Simulation summary

1. NbO(SeO3)F (Pca21): r2SCAN+rVV10 magnetic moment 0.00 μB per atom